DFT results

Compound  Space group  System  Method  Remark  Formation energy from the elements [eV atom⁻¹]  experimental value
YInAl$_{2}$N$_{4}$  P2/m  -  RPBE  doubtful: it includes the strain energy of another functional's geometry  -0.60  -
Mn$_{2}$Ta$_{2}$O$_{7}$  Fd$\bar{3}$m  in the ferromagnetic phase  PBEsol  -  -2.36  -
Ta2Si6CGe7  P3m1  -  PBEsol  -  0.48  -
MgHgTe10  C2/m  -  PBE+D3  doubtful: it includes the strain energy of another functional's geometry  -0.03  -
MoSeTe  P3m1  -  PBE+D3(BJ)  -  -0.45  -
Ga3P2As  I-4m2  -  PBE  -  -0.38  -
Zn$_{3}$Hg$_{3}$S$_{3}$TeSe$_{2}$  P31m  -  PET-OMAD-S (machine-learned potential)  -  -0.41  -
CoAgAl  F-43m  -  SevenNet-l3i5 (machine-learned potential)  not the ground state  0.44  -
arsenic monosulfide (AsS)  Fm$\bar{3}$m  -  MACE-MPA-0 (machine-learned potential)  -  0.22  AsS (β, realgar): formation enthalpy -31 kJ/mol, or -0.161 eV/atom (298.15 K)
IrMnS$_{4}$  P2$_{1}$/c  -  LDA  -  -0.88  -
TaMoS$_{4}$  R3m  -  optB88-vdW  -  -1.30  -
In$_{2}$GaAs$_{3}$  Imm2  -  LDA  doubtful: it includes the strain energy of another functional's geometry  -0.21  -
In$_{4}$S  P$\bar{4}$2$_{1}$c  -  PBEsol  -  -0.07  -
TaNBr  Cmmm  -  PBE  -  -0.57  -
NbVSi2  Pmmm  -  PBE  -  -0.30  -
NaCl-type copper(I) iodide  -  -  r2SCAN+D3(BJ)  -  -0.15  CuI (F-43m): formation enthalpy -67.8 kJ/mol, or -0.351 eV/atom (298.15 K)